| crystal | method | remark | result |
|---|---|---|---|
| rhombohedral Cr2O3(0001) covered by cubic K2Te(111) | r2SCAN+rVV10 | - | work per unit area to separate the interface into two free surfaces 0.755 J m-2; shortest interatomic distance across the interface 2.50 angstrom; interface dipole 0.146 eV |
| I4/mcm Fe2B(001) on Im-3m W(100) | r2SCAN+rVV10 | - | work per unit area to separate the interface into two free surfaces 5.86 J m-2; shortest interatomic distance across the interface 2.07 angstrom; junction contact potential 1.04 eV |
| P6/mmm SrPd5(10-10) on F-43m SiC(110) | r2SCAN+rVV10 | this method failed a lab check: work of separation | work per unit area to separate the interface into two free surfaces 3.12 J m-2 |
| Fm-3m Au(110) on Fm-3m Rb2PbCl6(110) | r2SCAN+rVV10 | this method failed a lab check: work of separation | work per unit area to separate the interface into two free surfaces 1.05 J m-2 |